DFT results

ordered TaMoAs0.5P1.5(0 1 0) surface (Cm, monoclinic), 8.3 Å thick film
functional: PBEsol
mean nearest-neighbour (NN) spacing: 2.441 Å
film thickness measured between the outermost atomic centers: 7.119 Å
minimum interatomic distance: 2.362 Å

YRh2Si2(1 0 0) surface (I4/mmm, tetragonal), 4.0 Å thick film
functional: PBEsol
remark: doubtful
mean density of states in a window of roughly ±0.2 eV centred on EF: 0.714 states/eV per atom

Nb (Im-3m), (311) surface, 4.0 Å film
functional: PW91
remark: doubtful: it includes the strain energy of another functional's geometry
surface formation energy: 2.30 J/m2
measured: Nb (Im-3m): mean surface energy = 2.1 J/m² (high temperature, printed temperature unit doubtful)

MoTe2, 2D slab
functional: PBEsol
valence band maximum below the vacuum level: 4.94 eV